dissociation of adsorbed N₂H₄ into 2 adsorbed NH₂ on Ru(0001) at an acac precoverage of 1.9 nm⁻², 1.59 nm² cell, acac: acetylacetonate by optB88-vdW//rev-vdW-DF2 (remark: the same calculation in rev-vdW-DF2 missed its lab check on clean surfaces' barriers; the clean surface's cell may differ in width) -> transition-state energy relative to that on the clean surface, both referenced to the gas phase -0.31 eV
reaction HCOOH* → HCO* + OH* on Mo(110) precovered with 1.7 PhEt per nm², 1.75 nm² cell, PhEt: ethylbenzene by optB88-vdW//rev-vdW-DF2 (remark: the same calculation in rev-vdW-DF2 missed its lab check on clean surfaces' barriers; the search may have missed a lower arrangement of the layer; the clean surface's cell may differ in width) -> transition-state energy relative to that on the clean surface, both referenced to the gas phase 0.11 eV